Calculated properties

formula & space group & case & method & work function [eV] \\
\hline
monoclinic IrSnSe$_4$ & C2/m & 2D sheet, 1L & optB86b-vdW & 5.84 \\
orthorhombic Pd$_3$As$_2$ & Ibam & (010) surface, 15.4-Å-thick slab & GGA-PBEsol & 4.64 \\
tetragonal Ir$_3$Rh$_5$ & P4/mmm & (110) surface, 3.8-Å-thick slab & HSE & 5.37 \\
CaTaIr & P4/nmm & (101) surface, 15.0 Å film & vdW-DF-C09 & 3.30 \\
hexagonal PtPd$_5$ & P$\bar{6}$m2 & (11$\bar{2}$0) surface, 6.8-Å-thick slab & HSE & 4.81 \\
VTi3C3N & R3m & (11-20) surface, 7.5 Å film & DFT-LDA & 4.13 \\
monoclinic NaOsOCl$_4$ & C2/m & 2D sheet, 2-layer-thick film & rev-vdW-DF2 & 7.03 \\
tetragonal CrNi$_2$ & I4/mmm & (001) surface, 10.7-Å-thick slab & MVS & 4.50 \\
monoclinic V$_3$PtN & C2/m & (110) surface, 10.6-Å-thick slab & r²SCAN & 3.81 \\
CuI & - & neutral V$_\text{I}$ defect in a sheet, 36-atom supercell & optPBE-vdW & 5.13 \\
La6RuSn2 & P-62m & (10-10) surface, 7.3 Å film & r²SCAN & 2.70 \\
NbPtPd4 & Cmmm & (100) surface, 3.9 Å film & GGA-PBEsol & 5.01 \\
rhombohedral AgRu & R$\bar{3}$m & (11$\bar{2}$0) surface, 5.4-Å-thick slab & r²SCAN & 4.40 \\
SrCa2Au & P4mm & (110) surface, 10.6 Å film & r2SCAN+SOC & 2.73 \\
Mn2FeAl3 & P4/mmm & (101) surface, 10.8 Å film & v2-sregTM & 4.19 \\
YInBi2 & - & (110) film, about 9 Å thick & HSE & 3.83 \\